First-principles data

The (11-20) surface of Mg3STe2 (P3m1) (10.9 Å film) was studied in r2SCAN (remark: doubtful: it includes the strain energy of another functional's geometry), where its γ_surf equals 0.3 J m⁻².
Within PBEsol+D3(BJ), a (110)-oriented surface of Li₂CaSi (P4/mmm) (10.0 Å slab) (remark: doubtful: it includes the strain energy of another functional's geometry) is found to have a γ_surf of 0.7 J m⁻².
Within PBEsol, the (001) surface of VCr2O6 (P42/mnm) (4.3 Å film) is found to have a γ_surf of 2.0 J m⁻².
The (0001) surface of ilmenite NiTiO3 (R-3) (13.6 Å film) was studied in LDA (remark: doubtful: it includes the strain energy of another functional's geometry), where its γ_surf equals 1.8 J m⁻².
Within r2SCAN+SOC, a (001)-oriented surface of rock-salt HfN (Fm3̄m) (18.2 Å slab) (remark: doubtful: it includes the strain energy of another functional's geometry) is found to have a γ_surf of 1.6 J m⁻².
A (112̄0)-oriented surface of Ge₄Si₃C (P3m1) (9.5 Å slab) was studied in PBE+rVV10L, where its electron affinity χ equals 4.5 eV.
Within PBE, Mg substituting for Na in NaLiTa2O6 (R3) (1 in 4) (remark: doubtful) is found to have a total spin moment per cell of 0.174 μB and a largest on-site spin moment of 0.040 μB.
Within PW91, an ultrathin sheet of HfSeTe (P3m1) (number of layers: 1) is found to have a work function Φ of 4.8 eV.
Within PBE, the neutral point defect v_{Ge} in a sheet of GeSe₂ (36-atom supercell) is found to have an out-of-plane distance between the outermost atoms of 4.911 Å, an average nearest-neighbor outward relaxation at the defect site of 0.242 Å and a maximum host-atom displacement Δr_max of 1.173 Å.
Within PBEsol, the neutral point defect v_{Sc} (site 2 of 2) in YSc₄N₅ (C2/m) (30-atom supercell) (remark: doubtful: the moment doesn't fit the electron count, so bands are partly filled on this k-mesh) is found to have a total spin moment per cell of 1.397 μB and a largest on-site spin moment of 0.196 μB.
The (110) surface of rock-salt MgS (Fm-3m) (5.5 Å film) was studied in PBEsol, where its ⟨d_NN⟩ equals 2.536 Å, its vertical distance between the film's topmost and bottommost nuclei equals 3.701 Å and its shortest nearest-neighbor distance equals 2.477 Å.
Within PW91, the neutral point defect v_{Pb} in SnPbTe₂ (P4/nmm) (32-atom supercell, referenced to the pure elements) (remark: doubtful: it includes the strain energy of another functional's geometry) is found to have a formation energy of 1.1 eV.
Within r2SCAN, TiTa₂Nb₂N₅ (I4/mmm) is found to have an average DOS within approximately ±0.4 eV of the Fermi level of 0.435 states/eV per atom.
Within WC, ordered Ge₀.₇₅Sn₀.₂₅ (P3m1) is found to have an average DOS within approximately ±0.2 eV of the Fermi level of 0.070 states/eV per atom.
Within PBE, a (112̄0)-oriented surface of ordered MgS₀.₅Se₀.₅ (R3m) (4.1 Å slab) is found to have a γ_surf of 0.4 J m⁻².
A (100) film of TaW (about 11 Å thick, with Nb for the outermost W) was studied in rev-vdW-DF2, where its work function Φ equals 4.1 eV.
An ultrathin sheet of ordered Hf₀.₅Zr₀.₅S₂ (C2/m) (thickness of 2 layers) was studied in LDA, where its ionization potential equals 6.5 eV.
Within PBEsol, a (112̄0)-oriented surface of MoRh (P6̄m2) (5.5 Å slab) is found to have a work function Φ of 4.4 eV.
Within MACE-MPA-0 (machine-learned potential), YLuScAlO₆ (R3) is found to have an elastic constant C44 of 78.35 GPa, a max. Γ phonon freq. (computed cell) of 634.3 cm⁻¹, an enthalpy of mixing ΔH_mix from the R3 end members YLuSc₂O₆ and YLuAl₂O₆ of -8.699 meV atom⁻¹, a Poisson's ratio (Hill) of 0.292, a polycrystalline P-wave velocity of 6.680 km s⁻¹ and a shear sound speed (polycrystalline) of 3.619 km s⁻¹.
ZnSiN₂ (P3m1) was studied in PBE, where its theoretical direct gap E_g,dir equals 0.774 eV.
The point defect W_{Re} in Re₂RuB₂ (P4/mbm) (x_W = 12.5%) was studied in PBEsol, where its average DOS within approximately ±0.4 eV of the Fermi level equals 0.575 states/eV per atom.
A (001)-oriented surface of face-centered cubic Ag (16.0 Å slab) was studied in r2SCAN (remark: doubtful: it includes the strain energy of another functional's geometry), where its γ_surf equals 1.0 J m⁻². As measured, Ag (Fm-3m) has a mean surface energy of 1.13 J/m² (solid-vapor).
Within PBE, a (010)-oriented surface of VMoGe₄ (P2₁/m) (6.9 Å slab) is found to have an average DOS within approximately ±0.2 eV of the Fermi level of 0.750 states/eV per atom.
Within r2SCAN, Mo₃ReS₅Te₃ (Pm) is found to have a theoretical E_g of 0.0 eV.
Within PBE, a (001)-oriented surface of cubic ZrC (9.4 Å slab) is found to have a work function Φ of 3.9 eV. In experiments on ZrC (Fm-3m), the work function is 3.8 eV.
Within SevenNet-0 (machine-learned potential), ordered BiOI₀.₅Br₀.₅ (Pmn2₁) is found to have a V/N of 26 Å3/atom.
Within PBE+D3(BJ), an ultrathin sheet of ScSb₃SeTe₅ (Cm) (number of layers: 1) is found to have a cleavage energy E_cl of 0.5 J m⁻².
The (001) surface of MoTe2 (Pa-3) (13.5 Å film) was studied in PET-OMat-S (machine-learned potential) (remark: doubtful: the cells may differ in a second way, such as a distortion that only some of them made, so their differences needn't come from the stated change), where its γ_surf equals -0.4 J m⁻².
A (101̄0)-oriented surface of wurtzite GaAs (17.5 Å slab) was studied in bond-order (force field), where its γ_surf equals 0.9 J m⁻². Measurements on GaAs (F-43m) find a surface energy of 0.87 J/m² ((110) face, fracture energy, fracture experiments).
The point defect Te_{I} in β-AgI (P6₃mc) (1 out of 18) was studied in PBEsol, where its ΔE_sub equals 1.3 eV.
Within revPBE, the (11-20) surface of MgCd2PAs (P3m1) (6.3 Å film) (remark: doubtful: it includes the strain energy of another functional's geometry) is found to have a γ_surf of 0.4 J m⁻².
A (001)-oriented surface of HfMoSi (Pnma) (8.1 Å slab) was studied in WC, where its average DOS within approximately ±0.2 eV of the Fermi level equals 0.611 states/eV per atom.